Simulation summary

We ran r2SCAN on CaRu3B2 in P6/mmm, hexagonal and found that its formation energy per atom is -0.3 eV per atom.
We ran r2SCAN on α-SrCN2 in Pnma and found that its formation energy per atom is -1.0 eV per atom. Measurements on SrCN2 (phase not stated) find a formation enthalpy of -0.786 eV/atom (298 K).
We ran r2SCAN+rVV10 on AgGaI4 in P-42c and found that its formation energy per atom is -0.5 eV per atom.
When LiGaGe2Se6 in Cc is calculated with PBE, the formation energy per atom is -0.5 eV per atom.
We ran rev-vdW-DF2 on Ta2Se in P4/nmm and found that its formation energy per atom is -0.5 eV per atom.
When Mg3Si2O5(OH)4 in P31m, trigonal is calculated with r2SCAN+rVV10, the formation energy per atom is -2.5 eV per atom. Experimentally, Mg3Si2O5(OH)4 (chrysotile, antigorite) has a formation enthalpy of -4360 kJ/mol, or -2.5105 eV/atom (298.15 K).
When Na2Cu2TeO6 in C2/m is calculated with r2SCAN, the formation energy per atom is -1.3 eV per atom.
We ran r2SCAN on LuFe2P2 in I4/mmm, tetragonal and found that its formation energy per atom is -0.9 eV per atom.
When LaOs2Si2 in I4/mmm is calculated with r2SCAN, the formation energy per atom is -0.8 eV per atom.
When TiRuO4 in P-42_1m, tetragonal is calculated with r2SCAN+U, the formation energy per atom is -2.3 eV per atom.
When MgTa2C3 in Immm is calculated with r2SCAN, the formation energy per atom is -0.4 eV per atom.
We ran r2SCAN+rVV10 on AgAuBr4 in I4/mcm and found that its formation energy per atom is -0.2 eV per atom.